Calculated properties

crystal, symmetry, system, theory, d_min(C-Cu) [Å]
Cu (copper), "Fm-3m, no. 225", "Si_Cu-C_i pair, 108-site cell, d_pair = 3.29 Å, 3 host neighbors in common, CN(C–Cu) = 6", r2SCAN, 1.89